{"formula": "the gas-phase dissociation PMe2(OiPr) → PMe(OiPr) + CH3", "xc": "PBE0-D3(BJ)//ωB97X-D3(BJ)", "remark": "not checked against measurements", "bond cleavage energy at 0 K [eV]": 2.92}
{"formula": "gas-phase dissociation TaO(OH)(OtBu)2 → TaO(OH)(OtBu) + OtBu", "xc": "B2GP-PLYP-D3(BJ)//ωB97X-D3(BJ)", "remark": "not checked against measurements", "bond cleavage energy at 0 K [eV]": 5.33}